Simulation summary

[GGA-PBEsol] (100)-oriented As₂Ga₅P₂Sb surface (C2), slab thickness = 17.9 Å: surface energy per unit area = 0.99 J/m2
[optPBE-vdW] V-Pd-Cu compound VPd₆Cu₅ (Cmmm), (010)-oriented surface, slab thickness = 17.5 Å (remark: doubtful: it includes the strain energy of another functional's geometry): surface energy per unit area = 1.52 J/m2
[SG4] cesium platinum oxide Cs₄PtO₄ (C2/m), (010)-oriented surface, slab thickness = 6.6 Å (remark: doubtful: it includes the strain energy of another functional's geometry): surface energy per unit area = 0.30 J/m2
[MS-B86bl] BaIn2Ga2 (I4/mmm), (100) surface, 4.7 Å film (remark: doubtful: it includes the strain energy of another functional's geometry): surface energy per unit area = 0.60 J/m2